{"formula": "monoclinic hafnium oxide", "sg": "#14", "case": "pair made of a strontium dopant on a hafnium site and the copper interstitial, charge +2, spin 1/2, about C1 symmetry, nucleus: O with 2 Hf at 2.04 to 2.08 Å, 1 O at 2.09 Å and 1 Sr at 2.37 Å, with the most spin", "xc": "r2SCAN on HSE06 geometries", "remark": "in a test radical the isotropic part was over 25% off the all-electron value", "¹⁷O hyperfine coupling (A_xx + A_yy + A_zz)/3 [MHz]": -80.4, "uniaxial hyperfine constant b of the oxygen-17 nucleus (A∥ = a + 2b) [MHz]": -89.0}
{"formula": "monoclinic ZrO2", "sg": "P21/c", "case": "Ca on Zr's site next to F on O's site, charge 0, spin 1/2, on the O site with 3 Zr at a mean 2.09 Å, about C1 symmetry, nucleus: O with 1 O at 2.13 Å and 4 Zr at 2.22 to 2.35 Å, 2.13 Å from the atom with the most spin", "xc": "HSE06 hybrid DFT", "remark": "this charge is never the stable one", "¹⁷O hyperfine coupling (A_xx + A_yy + A_zz)/3 [MHz]": -68.3, "uniaxial hyperfine constant b of the oxygen-17 nucleus (A∥ = a + 2b) [MHz]": -58.4, "¹⁷O quadrupolar coupling constant C_Q [MHz]": -5.71, "η": 0.03, "∫(ρ↑ − ρ↓) dV over the atom's Voronoi cell [electrons]": 0.358, "s-orbital spin population in the atom's PAW sphere [electrons]": 0.011}
{"formula": "α-quartz silica", "case": "pair made of a hafnium dopant on a silicon site and the lithium interstitial, charge 0, spin 1/2, about C2 symmetry, nucleus: O with 2 Si at 1.62 to 1.63 Å, 3.49 Å from the atom with the most spin, mean of 2 alike", "xc": "r2SCAN on HSE06 geometries", "remark": "this charge is never the stable one; in a test radical the isotropic part was over 25% off the all-electron value", "¹⁷O hyperfine coupling (A_xx + A_yy + A_zz)/3 [MHz]": -7.45, "uniaxial hyperfine constant b of the oxygen-17 nucleus (A∥ = a + 2b) [MHz]": -0.83}
{"formula": "zircon-type ZrSiO₄", "case": "pair made of a lanthanum dopant on a zirconium site and the hydrogen interstitial, charge -1, spin 1/2, about C1 symmetry, nucleus: O with 1 Si at 1.61 Å and 2 Zr at 2.18 to 2.21 Å, 2.21 Å from the atom with the most spin", "xc": "DD-PBE0 on HSE06 geometries", "remark": "this charge is never the stable one", "¹⁷O hyperfine coupling (A_xx + A_yy + A_zz)/3 [MHz]": 5.39, "uniaxial hyperfine constant b of the oxygen-17 nucleus (A∥ = a + 2b) [MHz]": -2.39, "¹⁷O quadrupolar coupling constant C_Q [MHz]": -2.74, "∫(ρ↑ − ρ↓) dV over the atom's Voronoi cell [electrons]": 0.048}
{"formula": "α-quartz germanium dioxide", "sg": "#152", "case": "pair made of an yttrium dopant on a germanium site and an yttrium dopant on a germanium site, charge -1, spin 1/2, about C1 symmetry, nucleus: O with 1 Ge at 1.81 Å, with the most spin", "xc": "r2SCAN on HSE06 geometries", "remark": "this charge is never the stable one; in a test radical the isotropic part was over 25% off the all-electron value", "¹⁷O hyperfine coupling (A_xx + A_yy + A_zz)/3 [MHz]": -93.3, "uniaxial hyperfine constant b of the oxygen-17 nucleus (A∥ = a + 2b) [MHz]": -130}
{"formula": "β-gallium oxide", "sg": "#12", "case": "pair made of a nitrogen dopant on an oxygen site and a gallium interstitial, charge +1, spin 1/2, on the O site with 3 Ga at a mean 1.87 Å, about Cs symmetry, nucleus: O with 4 Ga at 1.95 to 2.06 Å, 1.95 Å from the atom with the most spin, mean of 2 alike", "xc": "r2SCAN on HSE06 geometries", "remark": "this charge is never the stable one; in a test radical the isotropic part was over 25% off the all-electron value", "¹⁷O hyperfine coupling (A_xx + A_yy + A_zz)/3 [MHz]": -77.8, "uniaxial hyperfine constant b of the oxygen-17 nucleus (A∥ = a + 2b) [MHz]": -10.7}
{"formula": "alpha-alumina", "case": "pair made of a zinc dopant on an aluminum site and the hydrogen interstitial, charge +2, spin 1, about C1 symmetry, nucleus: O with 4 Al at 1.88 to 2.03 Å, 4.46 Å from the atom with the most spin", "xc": "PBEsol on HSE06 geometries", "¹⁷O hyperfine coupling (A_xx + A_yy + A_zz)/3 [MHz]": -7.84, "uniaxial hyperfine constant b of the oxygen-17 nucleus (A∥ = a + 2b) [MHz]": -15.5, "¹⁷O quadrupolar coupling constant C_Q [MHz]": -1.49, "∫(ρ↑ − ρ↓) dV over the atom's Voronoi cell [electrons]": 0.192}
{"formula": "C-type yttrium oxide", "case": "pair made of an oxygen interstitial and an oxygen interstitial, charge +1, spin 1/2, about C1 symmetry, nucleus: O with 1 O at 1.32 Å and 2 Y at 2.30 to 2.32 Å, part of the defect and with the most spin", "xc": "PBEsol on HSE06 geometries", "¹⁷O hyperfine coupling (A_xx + A_yy + A_zz)/3 [MHz]": -21.1, "uniaxial hyperfine constant b of the oxygen-17 nucleus (A∥ = a + 2b) [MHz]": -77.0, "¹⁷O quadrupolar coupling constant C_Q [MHz]": 13.0, "∫(ρ↑ − ρ↓) dV over the atom's Voronoi cell [electrons]": 0.446}